Calculated properties

Compound, Symmetry, System, Functional, Remark, Result
Pb4SSe2Te, Pmmm, "As substituting for S, 1 in 4", DFT-PBEsol, -, calculated gap between filled and empty levels 0.000 eV
SnSi5, "Fmm2, orthorhombic", "Ge_Si defect (site 6 of 7), 1 out of 30", DFT-PBE, doubtful, calculated gap between filled and empty levels 0.280 eV
ordered In0.25Ga0.75Se0.5S0.5, "P3m1, trigonal", "Pb_Ga defect (next to 1 In and 3 Se), 1 out of 12", HSEsol, -, calculated gap between filled and empty levels 0.000 eV
In4PN3, "P-43m, cubic", "In_P^{0} defect, 32 atoms per supercell", DFT-PBEsol, "doubtful: the moment doesn't fit the electron count, so bands are partly filled on this k-mesh", calculated gap between filled and empty levels 0.000 eV
ordered In0.5Ga0.5P0.5As0.5, "P3m1, trigonal", "Zn_Ga defect (next to 4 As), 1 out of 9", DFT-PBEsol, -, calculated gap between filled and empty levels 0.000 eV
Bi5SbSe3Te3, "P3m1, trigonal", -, HSEsol, "doubtful: the step to a band edge, which was taken from another method's bands, may not hold here", calculated gap between filled and empty levels 0.000 eV
ordered MoS0.5SeTe0.5, "P3m1, trigonal", "As_Se defect (site 1 of 2), As doping level: 25%", DFT (LDA), -, calculated gap between filled and empty levels 0.000 eV
lithium iodate (LiIO3), "P63, hexagonal", "N_O defect, N doping level: 16.7%", HSE06@PBE, -, calculated gap between filled and empty levels 1.691 eV; net spin moment of the cell 1 μB; largest spin moment on one atom 0.282 μB